At the rev-vdW-DF2 level, Mg4Pd5Bi4 in R3m (remark: doubtful: it includes the strain energy of another functional's geometry) shows a formation energy of -0.4 eV atom⁻¹.
At the HSE06 level, SnAu$_{2}$Sb$_{2}$ in R$\bar{3}$m shows a density of states within about 0.4 eV of the Fermi energy of 0.426 states/eV per atom.